DFT results

According to r2SCAN+rVV10 with HSE06 band edges, a Ta3N5(110) (Cmcm)/K3OI(100) (Pm-3m) junction has a valence band discontinuity ΔE_v (positive if higher in Ta3N5) of 1.09 eV and a conduction band discontinuity ΔE_c (positive if higher in Ta3N5) of 0.969 eV.
At the r2SCAN+rVV10 with HSE06 band edges level, a ScPO4(110) (I41/amd)/Ge(100) (Fd-3m) junction shows a valence band discontinuity ΔE_v (positive if higher in ScPO4) of -5.00 eV and a conduction band discontinuity ΔE_c (positive if higher in ScPO4) of 1.04 eV.
According to r2SCAN+rVV10 with HSE06 band edges, Fm-3m LiF(100) on Fd-3m Si(100) has a valence band discontinuity ΔE_v (positive if higher in LiF) of -4.70 eV and a conduction band discontinuity ΔE_c (positive if higher in LiF) of 6.03 eV.
At the r2SCAN+rVV10 with HSE06 band edges level, a Cu2ZnSnS4(100) (I-4)/Ta3N5(110) (Cmcm) junction shows a valence band discontinuity ΔE_v (positive if higher in Cu2ZnSnS4) of 1.28 eV and a conduction band discontinuity ΔE_c (positive if higher in Cu2ZnSnS4) of 0.371 eV.